DFT results

A15 Ta3Sn, Lu_{Sn} center, 1 of 8 replaced by HISS => density of states within about 0.4 eV of the Fermi energy 0.682 states/eV per atom
Ru9Ir5 (#156), Cu_{Ir} center (site 2 of 5), Cu doping level: 6.67% by vdW-DF-C09 => density of states within about 0.4 eV of the Fermi energy 0.911 states/eV per atom
Pt7Cu (#225), Hf_{Cu} center, 1 of 4 replaced by HSE06 hybrid DFT (remark: doubtful) => density of states within about 0.4 eV of the Fermi energy 0.823 states/eV per atom
HfMo11Ge4 (#9), long dopant–dopant distance by r2SCAN+SOC => density of states within about 0.4 eV of the Fermi energy 0.458 states/eV per atom
Sc6CrTe2 (#189), I_{Te} center, 1 of 6 replaced by HSE06 hybrid DFT => density of states within about 0.4 eV of the Fermi energy 0.554 states/eV per atom
ScZrBi (#139), neutral V_{Bi} center, 30-atom host supercell by GGA-PBEsol => density of states within about 0.4 eV of the Fermi energy 1.033 states/eV per atom
Eu2SO6 (#15) by r2SCAN+SOC => density of states within about 0.4 eV of the Fermi energy 0.373 states/eV per atom, maximum spin magnetic moment on a single atom 5.890 μ_B, maximum on-site orbital magnetic moment (absolute value) 0.431 μ_B
MgMo4Ir5 (P4/mmm), neutral Ir vacancy (site 3 of 3), 40-atom cell by r2SCAN meta-GGA => density of states within about 0.4 eV of the Fermi energy 0.629 states/eV per atom
Sc8C3Se4O (#166) by GGA-PBEsol => density of states within about 0.4 eV of the Fermi energy 0.280 states/eV per atom
Au7AgGa2Sb2 (#139), neutral V_{Sb} center, 24-atom host supercell by GGA-PBEsol => density of states within about 0.4 eV of the Fermi energy 0.367 states/eV per atom
MgPtSn (F-43m), neutral Pt vacancy, 24-atom cell by rMS-RPBEl => density of states within about 0.4 eV of the Fermi energy 0.430 states/eV per atom
BaAgBi (#187), neutral V_{Ag} center, 24-atom host supercell by r2SCAN meta-GGA => density of states within about 0.4 eV of the Fermi energy 0.328 states/eV per atom